DFT results

| crystal | space group | system | functional | reflectance at 589 nm [%] | refractive index n (λ = 589 nm) | absorption index k at 589 nm | refractive index n (λ = 193 nm) | absorption index k at 193 nm |
|---|---|---|---|---|---|---|---|---|
| LiCoN | Pmn21 | +3% biaxial strain in the (010) plane | DFT-r2SCAN | 55.92 | 3.195 | 3.376 | 1.682 | 1.558 |